Task: estimate the RPBE//rev-vdW-DF2 result for the reaction CHC* → C2* + H* on Mo(110) precovered with 14.3 O per nm² (1.12 nm² cell) (remark: the surface itself rearranges; the layer rearranges into a higher form than its reference, and a lower one may exist; an adsorbed atom has sunk below the surface; the search may have missed a lower arrangement of the layer; no saddle, and the path may rise further).
Answer: maximum energy along the proposed path relative to the separately adsorbed products 1.92 eV